Task: estimate the the Bethe-Salpeter equation for an X-ray absorption spectrum (on r²SCAN's bands) result for (NO2)H4F5 (#82).
Answer: σ_abs at the first N K-edge XAS peak (BSE) 15.487 Mb